First-principles data

rev-vdW-DF2 predicts that AlH3 adsorbed on the Al-terminated (110) surface of γ-TiAl (remark: this method missed its lab check) has an adsorption energy, with more negative values meaning stronger binding of -2.02 eV and a ΔEf vs. Al(s) and H2(g) of -0.64 eV.

RPBE predicts that atomic N adsorbed on Ir(111), with a quarter layer of O in fcc hollows (2×2) (coverage 0.98 per nm²) (remark: not checked against measurements) has an Ead (negative values indicate attraction to the surface) of -4.52 eV and an Ead referenced to 0.5 N2 of 0.54 eV.

RPBE-D3//r2SCAN+rVV10 gives acetone adsorbed on bare α-MoO3(010) (coverage 0.77 per nm², intact) an Ead (negative values indicate attraction to the surface) of -0.36 eV.

HSE06-D3//r2SCAN+rVV10 gives Ru(EtCp)2 adsorbed on Si0.5Ge0.5(100), with OH on each dimer's Si and H on its Ge, on alternate sides of the row (coverage 0.82 per nm², intact) (remark: not checked against measurements; one random arrangement of the alloy) an Ead (negative values indicate attraction to the surface) of -1.03 eV.

rev-vdW-DF2 gives SiMe3F adsorbed on bare Co(0001) (adsorbed without dissociation, 1.19/nm²) (remark: the same calculation in r2SCAN+rVV10 missed its lab check; at best metastable, as a reacted form is lower in r2SCAN+rVV10) an Ead (negative values indicate attraction to the surface) of -0.40 eV.

RPBE-D3//r2SCAN+rVV10 predicts that EtSH adsorbed on fluorinated β-Ga2O3(010), with 2.9 terminal F and 8.7 bridging F per nm² (adsorbed without dissociation, 0.73/nm²) (remark: not checked against measurements; the surface is metastable, as it has a lower form; a bond of the surface opens) has an Ead (negative values indicate attraction to the surface) of -1.40 eV.

rev-vdW-DF2 gives Ge(OEt)4 adsorbed on bare Cu(111) (adsorbed without dissociation, 0.67/nm²) (remark: the same calculation in r2SCAN+rVV10 missed its lab check; at best metastable, as a reacted form is lower in r2SCAN+rVV10) an Ead (negative values indicate attraction to the surface) of -1.13 eV.

vdW-DF2 gives H2O on TiN(111) with the next N layer replaced by a full layer of F (adsorbed without dissociation, 1.08/nm²) (remark: not checked against measurements; an idealized termination) an Ead (negative values indicate attraction to the surface) of -0.14 eV.

RPBE-D3//r2SCAN+rVV10 gives NH2 on hydroxylated bixbyite In2O3(111) with 3.4 bridging OH per nm² (adsorbed without dissociation, 0.56/nm²) (remark: not checked against measurements; a self-trapped state could be lower; the gap nearly closes, so it's sensitive to the cell and method; a bond of the surface opens) an Ead (negative values indicate attraction to the surface) of -1.04 eV.

vdW-DF2 gives atomic S adsorbed on Ru(0001), with a full layer of H in fcc hollows (coverage 0.99 per nm²) (remark: not checked against measurements) an Ead (negative values indicate attraction to the surface) of -3.32 eV.

RPA+rSE@PBEsol//r2SCAN+rVV10 gives HCl/a-SiO2 with 4.1 surface Si-CH3 groups per nm² (adsorbed without dissociation, 0.69/nm²) (remark: not checked against measurements; one small patch, and a learned potential made the glass) an Ead (negative values indicate attraction to the surface) of -0.33 eV.

rev-vdW-DF2//r2SCAN+rVV10 gives CF3 on an unpassivated Ge(100) wafer surface, p(2×2) with buckled dimers (adsorbed without dissociation, 0.78/nm²) (remark: the same calculation in r2SCAN+rVV10 missed its lab check) an Ead (negative values indicate attraction to the surface) of -2.16 eV.

rev-vdW-DF2//r2SCAN+rVV10 gives dicobalt hexacarbonyl tert-butylacetylene adsorbed on hydroxylated monoclinic ZrO2(-111), with 4.5 bridging OH per nm² (adsorbed without dissociation, 0.75/nm²) (remark: not checked against measurements; at best metastable, as a reacted form is lower in r2SCAN+rVV10) an Ead (negative values indicate attraction to the surface) of -0.91 eV.

rev-vdW-DF2 predicts that CO adsorbed on Co/Si-terminated CoSi(100) precovered with 3.8 CO per nm² (simulation cell of 1.56 nm² in the surface plane) (remark: this method missed its lab check on clean surfaces) has an adsorption energy, with more negative values meaning stronger binding of -2.08 eV.

RPBE//rev-vdW-DF2 predicts that HN(CH3)2 on Ni/Si-terminated NiSi(111) (remark: the same calculation in rev-vdW-DF2 missed its lab check) has an adsorption energy, with more negative values meaning stronger binding of -0.73 eV and a ΔE_form with CH4, NH3 and H2 gases as the energy reference of 1.47 eV.

HSE06-D3//r2SCAN+rVV10 predicts that EtOH adsorbed on hydroxylated monoclinic HfO2(-111), with 2.3 terminal OH, 2.3 bridging OH and 2.3 H2O per nm² (adsorbed without dissociation, 0.76/nm²) (remark: not checked against measurements) has an Ead (negative values indicate attraction to the surface) of -1.19 eV.

RPA+rSE@PBEsol//r2SCAN+rVV10 gives GaMe3 adsorbed on bare α-Al2O3(0001) (coverage 0.73 per nm², intact) (remark: not checked against measurements; at best metastable, as a reacted form is lower in r2SCAN+rVV10) an Ead (negative values indicate attraction to the surface) of -1.66 eV.

HSE06-D3//r2SCAN+rVV10 gives NF3 on the clean rutile TiO2(110) surface (adsorbed without dissociation, 0.87/nm²) (remark: not checked against measurements; depends on the slab's thickness) an Ead (negative values indicate attraction to the surface) of -0.40 eV.

optB88-vdW//rev-vdW-DF2 gives WOI adsorbed on the Si-terminated (112) surface of tetragonal WSi2 (remark: the same calculation in rev-vdW-DF2 missed its lab check) an adsorption energy, with more negative values meaning stronger binding of -6.15 eV and a ΔE_form (ref. W(s), HI(g), H2O(g), H2(g)) of -2.35 eV.

RPBE-D3//r2SCAN+rVV10 gives AlMe2(OiPr) adsorbed on hydroxylated wurtzite ZnO(10-10), with 3.0 terminal OH, 3.0 bridging OH and 3.0 H2O per nm² (adsorbed without dissociation, 0.75/nm²) (remark: not checked against measurements; counts from the monomer, though the vapour can be largely dimers) an Ead (negative values indicate attraction to the surface) of -1.92 eV.

HSE06-D3//r2SCAN+rVV10 predicts that GaEt3 adsorbed on Si(111), with one H on each top Si atom (coverage 0.87 per nm², intact) (remark: not checked against measurements) has an Ead (negative values indicate attraction to the surface) of -0.71 eV.

r2SCAN+rVV10//rev-vdW-DF2 predicts that SiHCl3 adsorbed on (112)-oriented, Si-terminated tetragonal MoSi2 after prior adsorption of 12.1 O atoms/nm² (simulation cell of 1.24 nm² in the surface plane) (remark: the same calculation in rev-vdW-DF2 missed its lab check on clean surfaces; the surface itself rearranges; the layer has a lower arrangement that the search missed; may include a further rebuilding of the surface) has an adsorption energy, with more negative values meaning stronger binding of -0.56 eV.

CCSD(T)-corrected RPA+rSE//r2SCAN+rVV10 predicts that SiH4 adsorbed on the β-Si3N4(0001) surface bearing 6.0 F and 6.0 NH groups per nm² (adsorbed without dissociation, 0.67/nm²) (remark: not checked against measurements) has an Ead (negative values indicate attraction to the surface) of -0.22 eV.

rev-vdW-DF2//r2SCAN+rVV10 gives HNMe2 adsorbed on 4H-SiC(0001), with one OH on each top Si atom (adsorbed without dissociation, 1.02/nm²) (remark: not checked against measurements; an idealized termination) an Ead (negative values indicate attraction to the surface) of -0.63 eV.

RPBE//rev-vdW-DF2 predicts that the Si-terminated TiSi(210) slab with TiCl4 adsorbed (bulk axes b < c < a) (remark: the same calculation in rev-vdW-DF2 missed its lab check) has an adsorption energy, with more negative values meaning stronger binding of -0.79 eV and a formation energy referenced to solid Ti and gas-phase HCl and H2 of -5.46 eV.

vdW-DF2 predicts that pyridine adsorbed on bare Mo(110) (coverage 0.89 per nm², intact) (remark: the same calculation in r2SCAN+rVV10 missed its lab check) has an Ead (negative values indicate attraction to the surface) of -1.20 eV.

RPBE//rev-vdW-DF2 predicts that adsorbed SiCl2 on the Si-terminated (111) surface of C54-phase TiSi2 at a preadsorbed Si coverage of 17.6 atoms nm⁻² (simulation cell of 1.36 nm² in the surface plane) (remark: the same calculation in rev-vdW-DF2 missed its lab check on clean surfaces; the surface itself rearranges; the layer rearranges into a lower form than its reference; the layer has a lower arrangement that the search missed; the search may have missed a lower arrangement of the layer) has an adsorption energy, with more negative values meaning stronger binding of -2.29 eV and an E_ads − E_ads(clean surface), positive if weaker of -1.02 eV.

RPBE//rev-vdW-DF2 predicts that SiCl3N(CH3)2 adsorbed on Ni-terminated δ-Ni2Si(100) (axes b < a < c) (remark: the same calculation in rev-vdW-DF2 missed its lab check) has an adsorption energy, with more negative values meaning stronger binding of 0.04 eV and a ΔEf (references: CH4(g), NH3(g), SiH4(g), HCl(g), H2(g)) of -0.15 eV.

r2SCAN+rVV10//rev-vdW-DF2 gives the Si-terminated HfSi(210) slab with SiBr4 adsorbed (bulk axes b < c < a) (remark: the same calculation in rev-vdW-DF2 missed its lab check) an adsorption energy, with more negative values meaning stronger binding of -0.89 eV and a ΔE_form with HBr, SiH4 and H2 gases as the energy reference of -4.02 eV.

r2SCAN+rVV10 predicts that methanol vapor adsorbed on unpassivated Pd(111) (adsorbed without dissociation, 0.95/nm²) (remark: this method missed its lab check) has an Ead (negative values indicate attraction to the surface) of -0.69 eV.

RPBE//rev-vdW-DF2 predicts that RhCp(CO)2 adsorbed on Rh(211) (remark: the same calculation in rev-vdW-DF2 missed its lab check; a bond is so stretched that an adsorbate may be little more than its pieces) has an adsorption energy, with more negative values meaning stronger binding of -2.58 eV and a ΔE_form (ref. Rh(s), CH4(g), H2O(g), H2(g)) of 8.01 eV.

rev-vdW-DF2 gives O atom adsorbed on the clean Ag(111) surface (0.87/nm² coverage) (remark: the same calculation in r2SCAN+rVV10 missed its lab check) an Ead (negative values indicate attraction to the surface) of -3.65 eV and an Ead referenced to 0.5 O2 of -0.56 eV.